First-principles data

Formula  Symmetry  Case  Theory  Remark  Result
Hf<sub>2</sub>PtSe<sub>4</sub>Te<sub>2</sub>  Cm  two-dimensional (2D) nanosheet, 1 layer  HSE06+D3  -  calculated VBM–CBM gap 0.77 eV
SrPd<sub>4</sub>Ag  F-43m  -  LDA  -  electronic density of states near the Fermi level (within about 0.4 eV) 0.640 states/eV per atom
HfTiNbN<sub>3</sub>  P3m1  (11-20)-oriented surface, 6.2 Å film  PBEsol  -  surface energy per unit area 2.77 J/m2
GeCu<sub>2</sub>O<sub>4</sub>  C2/c  Cr replacing Ge (CrGe), 1 in 4  PBEsol  doubtful: it relaxed to a cell whose proportions differ from the given one's by over 8%  total spin magnetic moment of the cell 0.001 Bohr magnetons; largest on-site spin moment 0.440 Bohr magnetons
Fe<sub>2</sub>CuAl<sub>3</sub>  -  thin film exposing the (110) face, about 8 Å thick, with Ag for the outermost Cu  HSE06  -  net magnetization 0.81 Bohr magnetons per atom
In<sub>4</sub>GaP<sub>4</sub>As  I-4m2  Si replacing P (SiP) (next to 4 In), 1 in 12  HSE06  -  calculated largest energy gap near the Fermi level 1.046 eV; calculated gap between the highest occupied and lowest unoccupied levels 0.000 eV
ScAuGa  P-62m  -  r2SCAN+SOC  -  electronic density of states near the Fermi level (within about 0.4 eV) 0.288 states/eV per atom
UMoC<sub>2</sub>  Pnma  (001)-oriented surface, 5.5 Å film  LDA (VWN)  doubtful: it includes the strain energy of another functional's geometry  surface energy per unit area 3.43 J/m2